r2SCAN+rVV10 gives the reaction Mo(CO)6 → Mo(CO)5* + CO on amorphous SiO2 with 4.1 OH per nm² (1.45 nm² cell) (remark: one patch of a glass that a learned potential made; the slab has a lower form) a length of the new Mo-O bond in the product of 2.44 Å. DD-r2SCAN gives Au$_{\mathrm{Hf}}$ in monoclinic HfO$_{2}$ (charge-state-specific ground-state geometry) (remark: not checked against measurements) a transition level above valence band (+1/-1) of 1.78 eV, a pressure coefficient of the transition level's height above the valence band (+1/-1) of 13 meV/GPa and a pressure coefficient of the transition level's depth below the conduction band (+1/-1) of -6 meV/GPa. rev-vdW-DF2 predicts that graphite (C) in P6$_{3}$/mmc has a shortest C-C distance of 1.423 Å. DFT-PBEsol gives H_i at the (131) twin boundary in TiSi$_{2}$ (C54) (1.37 solute atoms per square nanometre, a-axis shortest, c-axis longest) (remark: not checked against measurements) a segregation energy from the same sort of site in bulk TiSi2 (negative if bound) (most stable site) of -0.31 eV. DFT-HSE06 predicts that near-interfacial V_N (H added) in Si$_{3}$N$_{4}$/Si(001) (at a depth of 0.1 Å in the Si from interface 1) (remark: one site in one model; one charge is only metastable; includes a wider rearrangement of the stack; this method missed its lab check) has a transition level above valence band of Si (+2/+1) of -0.18 eV and a transition level above valence band of Si (+1/0) of -0.14 eV. harmonic transition-state theory on r2SCAN+rVV10//rev-vdW-DF2 gives the reaction SiHN(CH3)2* → N(CH3)2* + SiH* on Mo(110) (remark: the same calculation in rev-vdW-DF2 missed its lab check on barriers) a log10 of the forward rate constant in s⁻¹ (200 °C) of 7.0, a log10 of the forward rate constant in s⁻¹ (300 °C) of 7.9, a log10 of the forward rate constant in s⁻¹ (400 °C) of 8.5 and a log10 of the backward rate constant in s⁻¹ (300 °C, per site at unit coverages) of 5.1. PBEsol ΔSCF on r2SCAN+rVV10 geometries predicts that a surface Si atom (bonded to 3 Si, and to In of the adsorbate; 0.4 Å below the adsorbate-free surface's top heavy atom; one of 2 alike) beside reacted InCl3 (split into In (on Si) and 3 × Cl (on Si)) on clean (100) surface of silicon with p(2×2) ordering of buckled dimers (surface concentration Γ = 0.85 nm⁻²) (remark: its lab check passed, but had no case like this; other products may be lower) has a core-level Si 2p3/2 binding energy (from the vacuum level of the adsorbate-free surface, calibrated to one measured line) of 104.41 eV and a core-level Si 2p3/2 binding-energy shift (relative to the substrate's own line) of 0.06 eV. rev-vdW-DF2 gives the dissociation of adsorbed CH$_{3}$NCH to adsorbed CH$_{3}$N and CH on Si-terminated HfSi(210) (lattice constants b < c < a) (remark: this method missed its lab check) an activation barrier from the adsorbed reactant of 0.99 eV. HSE06+D3(BJ)//r2SCAN+rVV10 predicts that monolayer MoS2 under 3% of biaxial tension (remark: a thin slab's edges, which may be those of its other face) has a valence band maximum relative to the vacuum level of -6.21 eV and a conduction band minimum relative to the vacuum level of -4.76 eV. r2SCAN+rVV10 predicts that the etch step (*Ge)2(*GeCl)GeCl + H(g) → (*Ge)2GeHCl + *GeCl• (H• breaking the Ge-Ge dimer bond) on Ge(100)-(2×1):Cl with one Cl on each dimer atom (surface unit cell of 1.28 nm²) (remark: the radical is already chemically bound) has a zero-point correction to the adsorption energy before reaction of 0.1 eV. scalar-relativistic ωB97M-V predicts that an isolated neutral P–Ge atom pair (zero of energy at infinitely separated atoms, lowest electronic state obtained) (remark: not checked against measurements) has an interaction energy (1.8 Å apart) of -2.123 eV and an interaction energy (2 Å apart) of -3.159 eV. scalar-relativistic MP2 gives an isolated pair of neutral Zr and Nb atoms (lowest electronic state found, relative to the separate atoms) (remark: not checked against measurements; far from CCSD(T), as second order isn't enough) an interaction energy (1.5 Å apart) of 10.61 eV, an interaction energy (1.6 Å apart) of 3.140 eV and an interaction energy (1.8 Å apart) of -3.677 eV. DFT-r2SCAN gives a free-standing 0.48 nm diameter [100] nanowire of TiN in Fm-3m (8 atoms per repeat, as Ti4N4) a share of the bulk's bonds lost in the ideal cut (bonds of up to 2.54 Å) of 33 % and a share of undercoordinated atoms in the ideal cut of 100 %. r2SCAN-D4/SMD//B3LYP-D4 with 12 explicit outer waters predicts that the dissociation equilibrium [Pb(NH$_{2}$OH)(H$_{2}$O)$_{5}$]²⁺ ⇄ H⁺ + [Pb(NH$_{2}$OH)(OH)(H$_{2}$O)$_{2}$]⁺ + 2 H$_{2}$O in aqueous medium (ligand, in any protonation state: hydroxylamine) (remark: the same calculation in ωB97M-V/SMD missed its lab check; the method's mean absolute error on like measurements is 2.6 log units) has a pKa at 25 °C of 6.4. ωB97M-V//ωB97X-D3(BJ) predicts that the gas-phase dissociation WO2(NMe2)2⁻ → WO2(NMe2) + NMe2⁻ (remark: not checked against measurements) has a dissociation energy at 0 K of 3.94 eV. DFT-r2SCAN predicts that Mg$_{\mathrm{Hf}}$ in HfZrO$_{4}$ in Pc (ordered alloy, lowest-energy configuration for each charge state) (remark: not checked against measurements) has a transition level above valence band (-1/-2) of 0.41 eV, a pressure coefficient of the transition level's height above the valence band (-1/-2) of 8 meV/GPa and a pressure coefficient of the transition level's depth below the conduction band (-1/-2) of 5 meV/GPa.